Computed values

At the HSE06 level, Zn4Sr2GeSi3 (space group P-4m2, No. 115) shows a density of states within about 0.4 eV of the Fermi energy of 0.171 states/eV per atom.
At the r2SCAN level, TaNb3P4 (space group Cm) shows a density of states within about 0.4 eV of the Fermi energy of 0.477 states/eV per atom and a mixing energy relative to TaP and NbP in the Cmcm structure of 0.078 meV per atom.
At the PBEsol level, Ni5VP (space group P4/mmm, No. 123) shows a density of states within about 0.4 eV of the Fermi energy of 0.962 states/eV per atom, a spin polarization around the Fermi energy of 26.23 % and a largest local magnetic moment (spin contribution) of 0.694 μ_B.
At the PBEsol level, a neutral C vacancy (site 2 of 2) in Hf8C3N3S2 (space group P-3m1) (48-atom cell) shows a density of states within about 0.4 eV of the Fermi energy of 0.274 states/eV per atom.
At the PBEsol level, Mn(Co) in AlCu6Co (space group R-3m, No. 166) (1 in 4) shows a density of states within about 0.4 eV of the Fermi energy of 0.574 states/eV per atom, a spin polarization around the Fermi energy of -39.60 %, a M_tot per cell of 7.987 μ_B and a largest local magnetic moment (spin contribution) of 3.553 μ_B.
At the TM level, Cd(Cu) in Cu2AuLa2 (space group P4/mbm, No. 127) (1 in 12) shows a density of states within about 0.4 eV of the Fermi energy of 0.842 states/eV per atom.
At the PBEsol level, Ni9GdMg2 (space group R-3m, No. 166) shows a density of states within about 0.4 eV of the Fermi energy of 1.088 states/eV per atom, a spin polarization around the Fermi energy of -9.98 % and a largest local magnetic moment (spin contribution) of 6.923 μ_B.
According to r2SCAN+rVV10, neutral B(i) in CoZr6As2 (space group P31m, No. 157) (27-atom cell) has a density of states within about 0.4 eV of the Fermi energy of 0.655 states/eV per atom.
At the r2SCAN+rVV10 level, CrZr3Hf2N6 (space group P-3m1, No. 164) shows a density of states within about 0.4 eV of the Fermi energy of 0.310 states/eV per atom, a spin polarization around the Fermi energy of -8.05 % and a largest local magnetic moment (spin contribution) of 2.232 μ_B.
According to r2SCAN-L, Ge(As) (8-fold site) in InIr4La2As3 (space group P-4m2, No. 115) (1 in 12) has a density of states within about 0.4 eV of the Fermi energy of 0.523 states/eV per atom.
According to r2SCAN, In2AlCu3Ag6 (space group C2/m, No. 12) has a density of states within about 0.4 eV of the Fermi energy of 0.289 states/eV per atom and a mixing energy relative to Ag2CuAl and Ag2CuIn in the P4/mmm structure of 4.709 meV per atom.
According to PBEsol, neutral V(Pt) in Pt2Mo (space group Cmcm, No. 63) (36-atom cell) has a density of states within about 0.4 eV of the Fermi energy of 0.609 states/eV per atom.
At the r2SCAN+SOC level, a neutral Ti-on-Ga antisite (site 1 of 2) in Ti2Ga5 (space group P4/mbm) (42-atom cell) shows a density of states within about 0.4 eV of the Fermi energy of 0.550 states/eV per atom.
At the SCAN level, Ti4C3N (space group Pm-3m, No. 221) shows a density of states within about 0.4 eV of the Fermi energy of 0.234 states/eV per atom.
At the r2SCAN level, neutral Ta(Ir) in IrTaSi (space group Pnma, No. 62) (24-atom cell) shows a density of states within about 0.4 eV of the Fermi energy of 0.374 states/eV per atom.
At the HSEsol level, a neutral Lu-on-Ir antisite in Lu2Ir2O7 (space group Fd-3m) (44-atom cell) shows a density of states within about 0.4 eV of the Fermi energy of 0.266 states/eV per atom.